Crystal	Symmetry	Case	Functional	Remark	Result
Li1 Na1 S1 Se3 V2	C2/m	+1.5% biaxial strain in the (001) plane	r2SCAN+D3(BJ)	-	m_h* (harmonic average over directions) 1.216 m_0; energy relative to the unstrained structure 3.772 meV/atom; avg. in-plane stress (+ = tension) 2.318 GPa
CdSn3O4	P4mm	-	r2SCAN+rVV10	-	m_h* (harmonic average over directions) 0.854 m_0
F3 Hg1 Na1	R3c	-	vdW-DF3-opt2	doubtful	m_h* (harmonic average over directions) 2.922 m_0
Cd2 Mg2 S3 Se1	R3m	-	r2SCAN	-	m_h* (harmonic average over directions) 0.486 m_0
C5H8NO3PS	P21/c	at 1.5 GPa	r2SCAN+D4	doubtful	m_h* (harmonic average over directions) 4.068 m_0
Br1 Cl3 Cs3 Cu2 I1	I-4m2	-	PBEsol	-	m_h* (harmonic average over directions) 0.753 m_0
Bi2 O7 Si2	C2/m	-	PBEsol	-	m_h* (harmonic average over directions) 0.893 m_0
Pb7Se3Te4	R-3m	-	PBEsol	doubtful	m_h* (harmonic average over directions) 0.105 m_0
B2 Ga1 In1 N4	I-42m	-	TASK	-	m_h* (harmonic average over directions) 0.488 m_0
CsRbSb2O5	P1	on the lattice of CsRbBi2O5	WC	doubtful	m_h* (harmonic average over directions) 3.606 m_0
La1 Rb2 S1 Sb1 Te3	Pm	-	HSE06	doubtful	m_h* (harmonic average over directions) 0.679 m_0
Be3 Hg2 Se6 Sn1	C2	-	r2SCAN	doubtful	m_h* (harmonic average over directions) 0.990 m_0
Hf2SnS4Se2	P3m1	at 0.5 GPa	rev-vdW-DF2	-	m_h* (harmonic average over directions) 0.311 m_0
Al1 S1 Sb1 Zn1	R3m	-	TASK	-	m_h* (harmonic average over directions) 0.263 m_0
BeMg4S5	R3m	-	PBEsol	-	m_h* (harmonic average over directions) 0.678 m_0
Cl1 H3 Pb1	Cmc21	at 1 GPa	HSE06+D3	doubtful	m_h* (harmonic average over directions) 1.329 m_0
Hg1 Pb1 S2	I-42d	-	r2SCAN	doubtful	m_h* (harmonic average over directions) 3.369 m_0
Al5 In1 P2 Sb4	Cm	-	mBJ	-	m_h* (harmonic average over directions) 0.245 m_0
C7H9NO2S	P1	at 2 GPa	HSE06+D3	doubtful	m_h* (harmonic average over directions) 2.247 m_0
Al1 Cr2 La1 O6	R3	-	r2SCAN+rVV10	not the ground state; doubtful	m_h* (harmonic average over directions) 3.671 m_0
Cd1 Cu2 Si1 Te4	Ama2	-	r2SCAN	-	m_h* (harmonic average over directions) 0.198 m_0; median optical transition energy E_med 3.494 eV; relative energy vs. I-42m ordering 29.51 meV/atom
silver aluminium selenide	P3m1	-	MVS	-	m_h* (harmonic average over directions) 0.587 m_0
CsNaBr2	P4/nmm	on the lattice of CsAgBr2	PBEsol	doubtful	m_h* (harmonic average over directions) 1.105 m_0
C12H16Cl4N2O6Pt	P-1	at 8 GPa	LDA	-	m_h* (harmonic average over directions) 1.167 m_0